r2SCAN run on BaSrGe4 in P2/m finished: crystal density = 5.354 g/cm³, average nearest-neighbour interatomic distance = 2.792 Å, unit cell dimension a = 5.277 Å, lattice constant b = 4.187 Å, c-axis length = 7.237 Å, β (conventional cell) = 90.22 °
r2SCAN run on Al₂LaLiPt₂ in P3̄m1 finished: crystal density = 8.636 g/cm³, average nearest-neighbour interatomic distance = 2.679 Å, unit cell dimension a = 4.333 Å, c-axis length = 6.975 Å, ⟨d⟩ from the Li site to its 12 NNs = 2.814 Å
PBEsol run on Ru₈Ta in I4/mmm finished: crystal density = 13.18 g/cm³, average nearest-neighbour interatomic distance = 2.632 Å, unit cell dimension a = 8.107 Å, c-axis length = 3.793 Å, ⟨d⟩ from the Ru site to its 12 NNs = 2.691 Å
r2SCAN run on BCuTi in R3m finished: crystal density = 5.843 g/cm³, average nearest-neighbour interatomic distance = 2.176 Å, unit cell dimension a = 2.985 Å, c-axis length = 27.01 Å, shortest distance between copper and a neighbouring atom = 2.467 Å
PBEsol run on As₂HgSn in Cm finished: crystal density = 6.838 g/cm³, average nearest-neighbour interatomic distance = 2.615 Å
r²SCAN+rVV10 run on AgMoP₂S₆ in P2/c finished: crystal density = 3.817 g/cm³, average nearest-neighbour interatomic distance = 2.123 Å, unit cell dimension a = 6.643 Å, lattice constant b = 10.97 Å, c-axis length = 5.658 Å, β (conventional cell) = 104.9 °
PBEsol run on BeCd₅Se₄Te₂ in P3m1 finished: crystal density = 5.587 g/cm³, average nearest-neighbour interatomic distance = 2.578 Å, unit cell dimension a = 4.287 Å, c-axis length = 21.33 Å, ⟨d⟩ from the Be site to its 4 NNs = 2.455 Å
PBEsol run on FeHf₄Zn₃ in P4/mmm, antiferromagnetic order between adjacent (100) planes finished: crystal density = 12.04 g/cm³, average nearest-neighbour interatomic distance = 2.769 Å
r²SCAN+D3(BJ) run on HfTiVS6 in P3m1 finished: crystal density = 4.430 g/cm³, average nearest-neighbour interatomic distance = 2.441 Å, unit cell dimension a = 3.445 Å, c-axis length = 17.13 Å, ⟨d⟩ from the S site to its 3 NNs = 2.441 Å
r2SCAN run on NiRh₂Ti₃ in P3̄m1 finished: crystal density = 7.850 g/cm³, average nearest-neighbour interatomic distance = 2.621 Å, unit cell dimension a = 4.330 Å, c-axis length = 5.317 Å, d_avg (Ti site to first-shell neighbours) = 2.787 Å
r2SCAN run on NiO₃Ti in R32, R32 configuration, 75% heteroatomic pairs finished: crystal density = 5.122 g/cm³, average nearest-neighbour interatomic distance = 1.963 Å; vs experimental value: NiO3Ti (R-3): density = 5.097 g/cm³
r²SCAN+D3(BJ) run on C₄F₄S₃ in P1̄ finished: crystal density = 2.106 g/cm³, average nearest-neighbour interatomic distance = 1.486 Å, unit cell dimension a = 6.886 Å, lattice constant b = 7.367 Å, c-axis length = 7.422 Å, d_avg (F site to first-shell neighbours) = 1.485 Å